Simulation summary

Formula, Space group, Case, Method, Remark, Result
Ge(100)-(2×1) with one SH and one H coadsorbed on each dimer in a non-alternating arrangement along the row, -, "Cl atom (in ClMoO2; bonded to Mo) of the adsorbed product of the step S-H* + MoO2Cl2 → S-MoO2Cl* + HCl, adsorbate coverage of 0.78 per nm²", PBEsol ΔSCF on r2SCAN+rVV10 geometries, "its lab check passed, but had no case like this; the product may have lower forms; less sure, as electrons probably drifted into a level that the hole pulls down", BE(Cl 2p3/2) relative to E_vac of the surface prior to adsorption (single-line experimental calibration) 204.14 eV
reaction Co(Me-amd)2(g) + 2 SiH3CH3(g) → CoSi2(s) + 2 CH3CHNCH3(g) + C2H4(g) + 2 HCN(g) + 5 H2(g), -, "Me-amd: N,N'-dimethylacetamidinate", optB88-vdW//rev-vdW-DF2, "this method missed its lab check, putting depositions too far uphill", "electronic energy of reaction 3.01 eV; ΔG_rxn (200 °C, each gas at 1 bar) -1.96 eV; ΔG_rxn (300 °C, each gas at 1 bar) -2.82 eV; ΔG_rxn (400 °C, each gas at 1 bar) -3.70 eV"
"BCl3 adsorbed on AlN(10-10) whose surface Al and N atoms each bind a single F and a single H, respectively", -, molecularly adsorbed at 1.08 per nm², r2SCAN+rVV10, "at best metastable, as a reacted form is lower in r2SCAN+rVV10", net Bader charge of the adsorbate 0.03 e; vacuum energy level shift on adsorption -0.24 eV
amorphous Al2O3 on amorphous InGa3Zn2O8, -, O atom (bonded to 3 Al at 1.78 to 1.83 Å; 4.1 Å from the defect's centre; 2.2 Å into the amorphous Al2O3 from the interface) at Sn on Ga's site with added H (charge 0; 1.1 Å into the amorphous InGa3Zn2O8 from the interface) in a stack, PBEsol ΔSCF on HSE06 geometries, atoms' shifts narrowly missed their lab check; one small model of the interface, ΔBE(O 1s) vs. the interior mean of defect-free amorphous Al2O3 0.15 eV; ΔE_init(O 1s) relative to the mean binding energy inside defect-free a-Al2O3 0.20 eV; screening contribution to the O 1s binding-energy shift with respect to the average inside the a-Al2O3 without the defect -0.05 eV
wurtzite Zn0.67Mg0.33O with Ca on 16.7% of the cation sites, -, "stress-free, one quasi-random Zn24Mg16Ca8O48 cell", r2SCAN+rVV10, -, CN_eff(O) 3.8; mean bond distance of O to its bonded neighbours 1.998 Å
dissociation of adsorbed HCHO into adsorbed CH2 and O on Ru(0001) with 1.9 preadsorbed Cp ligands per nm², -, surface cell area 1.59 nm², rev-vdW-DF2, this method missed its lab check on clean surfaces' barriers; any barrier to entering the layer is left out, "transition-state level on the energy profile, with the gas-phase reactant as zero -0.50 eV"
β-silicon nitride, -, "Si-site Os, charge +1, spin 1/2, about Cs symmetry, nucleus: Si with 4 N at 1.71 to 1.75 Å, 3.06 Å from the atom with the most spin, mean of 2 alike", DFT-HSE06, the isotropic part lacks core polarization, ²⁹Si a_iso 4.74 MHz; b(²⁹Si) (A∥ = a + 2b) -0.47 MHz
the gas-phase dissociative ionization e⁻ + TeH(NHtBu) → TeH + NHtBu⁺ (rearranged) + 2 e⁻, -, -, B2GP-PLYP-D3(BJ)//ωB97X-D3(BJ), not checked against measurements, thermochemical onset at 0 K 6.86 eV
gaseous NbCl5(OMe2), -, name: pentachloro(dimethyl ether)niobium, ωB97M-V without VV10//ωB97X-D3(BJ), not checked against measurements, isotropic static electronic polarizability 22.6 Å³
wurtzite ZnO(10-10) face after fluorination to 11.9 F atoms per nm², -, "C atom (bonded to 3 H and C) of intact adsorbed acetic acid, adsorbate coverage of 0.75 per nm²", HSE06 ΔSCF on r2SCAN+rVV10 geometries, "its lab check passed, but had no case like this; the surface is metastable, as it has a lower form", BE(C 1s) relative to E_vac of the surface prior to adsorption (single-line experimental calibration) 291.63 eV
zinc-blende InP, F-43m, "P on In's site next to Se on P's site, in its lowest form at each charge", DFT-HSE06, the pair may not be bound, "(+2/+1) charge transition level above the VBM at -1.5% hydrostatic volume change 0.174 eV; (+2/+1) charge transition level above the VBM at +1.5% hydrostatic volume change 0.182 eV; ε(+2/+1) − E_VBM at -2% (001) biaxial strain, lowest-energy orientation 0.090 eV; ε(+2/+1) − E_VBM at +2% (001) biaxial strain, lowest-energy orientation 0.051 eV; ε(+2/+1) − E_VBM for the lowest-energy orientation under [110] uniaxial stress at -1% strain 0.105 eV; ε(+2/+1) − E_VBM for the lowest-energy orientation under [110] uniaxial stress at +1% strain 0.125 eV"
ZnTe (F-43m) with As on 3.12% of the Te sites (5.6×10²⁰ cm⁻³), -, "periodic array of neutral dopants, at the undoped r2SCAN+rVV10 lattice", DFT-r2SCAN, not checked against measurements, mean Δa/a0 (free cell) -0.273 %; dopant-induced linear strain normalized to dopant density -4.91 Å³; theoretical change in Eg due only to the lattice strain from the dopants 0.042 eV